Calculated properties

We ran r²SCAN on rhombohedral Li2Hg2PSb (No. 160) (-0.5% axial strain in the [1-100] direction) and found that its atomic volume is 21.9 A^3/atom.
We ran evGW@r²SCAN on BaTiF6 (R-3m) (-1.2% uniaxial strain along [11-20]) and found that its theoretical minimum direct band gap is 10.93 eV.
When monoclinic BeCd3SeTe3 (No. 8) is calculated with DFT-LDA (remark: doubtful: it includes the strain energy of another functional's geometry), the ΔEf is -0.33 eV per atom.
We ran HSE on Ti2Ag4Ni2B (I4/mmm) (on the lattice of Ti2Rh4Ni2B) and found that its magnetic moment per atom is 0.47 μB per atom.
When La2CdSi2 (Immm) is calculated with GGA-PBEsol, the lowest zone-centre optic mode frequency (negative when imaginary) is 79.74 cm^-1, the EPC constant λ is 0.995 and the mean free path of electrons at 300 K is 2.229 nm.
We ran MACE-MPA-0 (machine-learned potential) on rhombohedral Y3InS6 (No. 146) and found that its Hill shear modulus is 22.94 GPa, its E_Hill is 61.75 GPa, its elastic stiffness coefficient c11 is 101.1 GPa, its elastic stiffness coefficient c12 is 60.40 GPa, its elastic stiffness coefficient c13 is 47.35 GPa and its elastic stiffness coefficient c33 is 92.20 GPa.
When tetragonal Mg2Pt4Pd2B (No. 139) is calculated with DFT-LDA, the electronic density of states near the Fermi level (within about 0.2 eV) is 0.520 states/eV per atom.
We ran r²SCAN on WMnNiAl (F-43m) (remark: without LO-TO splitting) and found that its top zone-centre optical mode is 334 cm^-1.
We ran HSE on rhombohedral CuGaW2O6 (No. 146) and found that its atomic volume is 10.5 A^3/atom.
We ran evGW@r²SCAN on cubic TiRhAs (No. 216) and found that its theoretical minimum direct band gap is 1.910 eV.
When orthorhombic In4PAsSb2 (No. 25) (at 3 GPa) is calculated with r²SCAN, the atomic volume is 29.4 A^3/atom.
When orthorhombic Ta2WB4 (No. 71) is calculated with GGA-PBEsol, the lowest zone-centre optic mode frequency (negative when imaginary) is 120.0 cm^-1.
We ran r²SCAN+D3(BJ) on TiMo2Se6 (P3m1) (-1.5% biaxial strain in the (0001) plane) and found that its εzz (z normal to the (0001) plane) is 0.841 %.
We ran GGA-PBEsol on cubic Co2AlSi (No. 225) (biaxial ε∥ = +1.6%, (110) plane) and found that its magnetic moment per atom is 0.28 μB per atom.
When rhombohedral In2Ga3P4Sb (No. 160) (+1.6% biaxial (0001) strain at constant perpendicular cell length) is calculated with r²SCAN, the elastic strain energy is 6.288 meV per atom and the half-trace of the in-plane stress tensor (compression negative) is 2.510 GPa.
When trigonal K3Ta2SbO9 (No. 164) is calculated with optB88-vdW, the theoretical energy gap is 3.04 eV.
When InAl4Sb3As2 (R3m) is calculated with GGA-PBEsol, the atomic volume is 27.7 A^3/atom.
When cubic Ti6In2N (No. 225) is calculated with HSE, the lowest zone-centre optic mode frequency (negative when imaginary) is -166.0 cm^-1.
When tetragonal LaNi2P2 (No. 139) (biaxial ε∥ = +2%, (001) plane) is calculated with GGA-PBEsol, the c-axis resistivity scaling figure of merit (ρ0λ) is 12.23 10⁻¹⁶ Ω m², the elastic strain energy is 8.909 meV per atom and the half-trace of the in-plane stress tensor (compression negative) is 4.673 GPa.
We ran GGA-PBEsol on tetragonal TaNbMn2 (No. 123) and found that its Debye temperature from elastic wave velocities is 423.9 K.
When trigonal MnIr3Al2 (No. 164) is calculated with DFT-LDA, the magnetic moment per atom is 0.68 μB per atom.
We ran DFT-LDA on tetragonal Ti2Pt (No. 139) and found that its electronic density of states near the Fermi level (within about 0.2 eV) is 0.617 states/eV per atom, its mean carrier speed at the Fermi energy is 4.550 10⁵ m/s, its Hill shear modulus is 78.94 GPa, its E_Hill is 207.9 GPa, its elastic stiffness coefficient c11 is 266.8 GPa and its elastic stiffness coefficient c12 is 166.7 GPa.
When triclinic TaMoS4 (No. 1) is calculated with rVV10, the atomic volume is 19.1 A^3/atom.
When tetragonal BeNa2SnS4 (No. 82) is calculated with r²SCAN, the ΔEf is -1.06 eV per atom.
We ran r²SCAN+D3(BJ)+SOC on orthorhombic BaZnGa (No. 44) and found that its atomic volume is 25.4 A^3/atom.
When CaLaPb6 (Fm-3m) is calculated with GGA-PBEsol, the atomic volume is 28.9 A^3/atom.
We ran GGA-PBEsol on hexagonal Sc3CuZn3Si2 (No. 189) and found that its K0 is 110 GPa.
We ran MACE-MPA-0 (machine-learned potential) on Hg2SSe (I-42d) and found that its Hill shear modulus is 13.35 GPa, its E_Hill is 36.32 GPa, its elastic stiffness coefficient c11 is 52.41 GPa, its elastic stiffness coefficient c12 is 39.07 GPa, its elastic stiffness coefficient c13 is 38.98 GPa and its elastic stiffness coefficient c33 is 52.08 GPa.
When orthorhombic GaAlB2N4 (No. 38) (biaxial ε∥ = -2.25%, (001) plane) is calculated with GGA-PBEsol (remark: without LO-TO splitting), the top zone-centre optical mode is 970 cm^-1.
We ran BLYP on rhombohedral SrCaBr2 (No. 166) (-1.5% axial strain in the [1-100] direction) and found that its atomic volume is 41.5 A^3/atom.
When orthorhombic Ca2ZnSi (No. 38) is calculated with GGA-PBEsol, the lowest zone-centre optic mode frequency (negative when imaginary) is 133.8 cm^-1, the EPC constant λ is 0.223 and the mean free path of electrons at 300 K is 8.692 nm.
When tetragonal ScPtCu2 (No. 123) (at 10 GPa) is calculated with GGA-PBEsol, the atomic volume is 13.5 A^3/atom.